Within HSE, Ba2NH [P-3m1] is found to have a calculated largest Eg near the Fermi energy of 2.471 eV and a calculated HOMO-LUMO energy gap ΔEHL of 2.471 eV.
Within HSE, a two-dimensional (2D) nanosheet of Sc2O2ClBr is found to have a calculated largest Eg near the Fermi energy of 4.815 eV and a calculated HOMO-LUMO energy gap ΔEHL of 4.815 eV.